{"formula": "Ca2MgSbBi", "sg": "Cmc21", "case": "neutral Sb vacancy, 30-atom cell", "xc": "r²SCAN", "mean outward NN displacement Δr around the defect [Å]": -0.018, "maximum host-atom displacement [Å]": 0.443}
{"formula": "monoclinic AuPd3Te8", "sg": "C2/m, No. 12", "case": "neutral antisite Au on the Pd sublattice (site 2 of 2), 36-atom cell", "xc": "r²SCAN", "remark": "doubtful: the cell, or its vacuum, may be too small for this result", "mean outward NN displacement Δr around the defect [Å]": 0.115, "maximum host-atom displacement [Å]": 0.307}
{"formula": "cubic VF3", "sg": "Pm-3m, No. 221", "case": "neutral missing vanadium atom, 32-atom cell", "xc": "r²SCAN", "mean outward NN displacement Δr around the defect [Å]": 0.192, "maximum host-atom displacement [Å]": 0.192}
{"formula": "Cr3As", "sg": "Pm-3n", "case": "neutral As vacancy, 32-atom cell", "xc": "PBEsol", "mean outward NN displacement Δr around the defect [Å]": -0.082, "maximum host-atom displacement [Å]": 0.082}
{"formula": "MoPtNi2", "sg": "Pnma", "case": "neutral Ni vacancy (site 1 of 2), 32-atom cell", "xc": "r²SCAN", "mean outward NN displacement Δr around the defect [Å]": -0.025, "maximum host-atom displacement [Å]": 0.042}
{"formula": "triclinic AlIn2As2Sb", "sg": "P1, No. 1", "case": "neutral missing As atom (site 3 of 4), 24-atom cell", "xc": "r²SCAN", "mean outward NN displacement Δr around the defect [Å]": -0.243, "maximum host-atom displacement [Å]": 0.745}
{"formula": "tetragonal CuIr4La2As3", "sg": "P-4m2, No. 115", "case": "neutral missing As atom (4-fold site), 40-atom cell", "xc": "r²SCAN", "mean outward NN displacement Δr around the defect [Å]": 0.193, "maximum host-atom displacement [Å]": 0.194}
{"formula": "trigonal Cu3Co2Zr3", "sg": "P31m, No. 157", "case": "neutral antisite Cu on the Zr sublattice, 24-atom cell", "xc": "r²SCAN", "mean outward NN displacement Δr around the defect [Å]": -0.129, "maximum host-atom displacement [Å]": 0.359}
{"formula": "monoclinic Cu4TiHf2Si4", "sg": "C2/m, No. 12", "case": "neutral antisite Cu on the Si sublattice (next to 6 Cu, 2 Hf and 1 Ti), 33-atom cell", "xc": "r²SCAN", "mean outward NN displacement Δr around the defect [Å]": 0.027, "maximum host-atom displacement [Å]": 0.086}
{"formula": "tetragonal InAu4Sc5", "sg": "P4/mmm, No. 123", "case": "neutral missing Sc atom (site 1 of 3), 40-atom cell", "xc": "r²SCAN", "mean outward NN displacement Δr around the defect [Å]": 0.174, "maximum host-atom displacement [Å]": 0.300}
{"formula": "Cd2HgS2Te", "sg": "Imm2", "case": "neutral S-on-Te antisite, 30-atom cell", "xc": "r²SCAN", "mean outward NN displacement Δr around the defect [Å]": -0.212, "maximum host-atom displacement [Å]": 0.239}
{"formula": "tetragonal Cu6PdRh", "sg": "P4/mmm, No. 123", "case": "neutral antisite Rh on the Pd sublattice, 32-atom cell", "xc": "r²SCAN", "mean outward NN displacement Δr around the defect [Å]": -0.011, "maximum host-atom displacement [Å]": 0.012}
{"formula": "cubic ZnSc3O", "sg": "Pm-3m, No. 221", "case": "neutral missing O atom, 40-atom cell", "xc": "r²SCAN", "mean outward NN displacement Δr around the defect [Å]": 0.012, "maximum host-atom displacement [Å]": 0.012}
{"formula": "rhombohedral InHf6N", "sg": "R-3, No. 148", "case": "neutral missing N atom, 32-atom cell", "xc": "r²SCAN", "mean outward NN displacement Δr around the defect [Å]": -0.028, "maximum host-atom displacement [Å]": 0.057}
{"formula": "AuAsS4", "sg": "P-1", "case": "neutral S vacancy (site 2 of 4), 36-atom cell", "xc": "r2SCAN+D3(BJ)", "mean outward NN displacement Δr around the defect [Å]": -0.089, "maximum host-atom displacement [Å]": 0.458}
{"formula": "tetragonal BiPd14Zr", "sg": "P4/mmm, No. 123", "case": "neutral missing Pd atom (site 3 of 5), 32-atom cell", "xc": "r²SCAN", "mean outward NN displacement Δr around the defect [Å]": -0.025, "maximum host-atom displacement [Å]": 0.037}
{"formula": "trigonal Mg5SrP4", "sg": "P-3m1, No. 164", "case": "neutral missing P atom (4-fold site), 40-atom cell", "xc": "r²SCAN", "mean outward NN displacement Δr around the defect [Å]": -0.039, "maximum host-atom displacement [Å]": 0.115}
{"formula": "tetragonal PdMg2", "sg": "I4_1/amd, No. 141", "case": "neutral missing Mg atom (6-fold site), 48-atom cell", "xc": "r²SCAN", "mean outward NN displacement Δr around the defect [Å]": -0.089, "maximum host-atom displacement [Å]": 0.112}
{"formula": "Nb4InGaC2", "sg": "P-6m2", "case": "neutral In vacancy, 32-atom cell", "xc": "r²SCAN", "mean outward NN displacement Δr around the defect [Å]": -0.011, "maximum host-atom displacement [Å]": 0.085}
{"formula": "ZrCu4Al8", "sg": "Immm", "case": "neutral Al vacancy (14-fold site), 26-atom cell", "xc": "r²SCAN", "mean outward NN displacement Δr around the defect [Å]": -0.021, "maximum host-atom displacement [Å]": 0.128}
{"formula": "cubic AlZnPdTi", "sg": "F-43m, No. 216", "case": "neutral missing Al atom, 32-atom cell", "xc": "r²SCAN", "mean outward NN displacement Δr around the defect [Å]": -0.381, "maximum host-atom displacement [Å]": 0.734}
{"formula": "tetragonal Pt2SSe", "sg": "P-4m2, No. 115", "case": "neutral missing Se atom, 32-atom cell", "xc": "r²SCAN", "mean outward NN displacement Δr around the defect [Å]": -0.100, "maximum host-atom displacement [Å]": 0.125}
{"formula": "tetragonal Co4TaSc3", "sg": "P4/mmm, No. 123", "case": "neutral antisite Sc on the Ta sublattice, 32-atom cell", "xc": "r²SCAN", "mean outward NN displacement Δr around the defect [Å]": 0.060, "maximum host-atom displacement [Å]": 0.062}
{"formula": "SrSbO2Cl", "sg": "Cmcm", "case": "neutral Sb-on-Sr antisite, 30-atom cell", "xc": "r²SCAN", "mean outward NN displacement Δr around the defect [Å]": -0.014, "maximum host-atom displacement [Å]": 0.167}